Calculations on BaZnBe₂F₈ in C2/m with r2SCAN meta-GGA yield an average Bader charge of Ba of 1.77 e, an average Bader charge of Zn of 1.55 e, an average Bader charge of Be of 1.78 e and an average Bader charge of F of -0.86 e.
Calculations on Ti4Rh3Zn in P4/mmm with r2SCAN meta-GGA yield an average Bader charge of Ti of 1.33 e, an average Bader charge of Rh of -1.44 e and an average Bader charge of Zn of -1.00 e.
Calculations on CsBiBe2Cl8 in R-3 with r²SCAN+rVV10 yield an average Bader charge of Cs of 0.89 e, an average Bader charge of Bi of 1.80 e, an average Bader charge of Be of 1.72 e and an average Bader charge of Cl of -0.77 e.
With r2SCAN meta-GGA, we obtain for Mg₅In₆ in P1̄ an average Bader charge of Mg of 1.44 e and an average Bader charge of In of -1.20 e.
Calculations on Sr₂La₂CuTi₃O₁₂ in P4/mmm with r²SCAN+U yield an average Bader charge of Sr of 1.62 e, an average Bader charge of La of 2.17 e, an average Bader charge of Cu of 1.13 e, an average Bader charge of Ti of 2.35 e and an average Bader charge of O of -1.31 e.
With r2SCAN meta-GGA, we obtain for Ti₅Nb₂Au in I4/mmm an average Bader charge of Ti of 0.77 e, an average Bader charge of Nb of -0.81 e and an average Bader charge of Au of -2.24 e.
Calculations on Sr2Ru2Ga3 in C2/m with r2SCAN meta-GGA yield an average Bader charge of Sr of 1.29 e, an average Bader charge of Ru of -1.06 e and an average Bader charge of Ga of -0.16 e.
Calculations on Ca₂CuSi₃ in Fmmm with r2SCAN meta-GGA yield an average Bader charge of Ca of 1.40 e, an average Bader charge of Cu of -0.60 e and an average Bader charge of Si of -0.73 e.
With r²SCAN+U, we obtain for Rb₃Mo₁₀O₃₀ in C2/m an average Bader charge of Rb of 0.92 e, an average Bader charge of Mo of 2.79 e and an average Bader charge of O of -1.02 e.
With r2SCAN meta-GGA, we obtain for Ba₂NiCuIn₆ in R3̄m an average Bader charge of Ba of 1.18 e, an average Bader charge of Ni of -0.51 e, an average Bader charge of Cu of -0.39 e and an average Bader charge of In of -0.25 e.
Calculations on Ba₃Bi₂InO₉ in P3̄m1 with r2SCAN meta-GGA yield an average Bader charge of Ba of 1.61 e, an average Bader charge of Bi of 2.41 e, an average Bader charge of In of 1.98 e and an average Bader charge of O of -1.29 e.
With r²SCAN+rVV10, we obtain for C₁₅H₁₇ClN₂O in P1̄ an average Bader charge of C of 0.11 e, an average Bader charge of H of 0.18 e, an average Bader charge of O of -1.23 e, an average Bader charge of N of -1.35 e and an average Bader charge of Cl of -0.77 e.
With r²SCAN+rVV10, we obtain for CsTl2SbCl6 in R3 an average Bader charge of Cs of 0.87 e, an average Bader charge of Tl of 0.76 e, an average Bader charge of Sb of 1.71 e and an average Bader charge of Cl of -0.68 e.
With r2SCAN meta-GGA, we obtain for RbCl₂F₇ in P1̄ an average Bader charge of Rb of 0.94 e, an average Bader charge of Cl of 1.27 e and an average Bader charge of F of -0.50 e.
With r2SCAN meta-GGA, we obtain for LiRh in P6̄m2 an average Bader charge of Li of 0.84 e and an average Bader charge of Rh of -0.84 e.
Calculations on ZnGa₈Al₅ in I4̄ with r2SCAN meta-GGA yield an average Bader charge of Zn of 0.07 e, an average Bader charge of Ga of -0.58 e and an average Bader charge of Al of 0.92 e.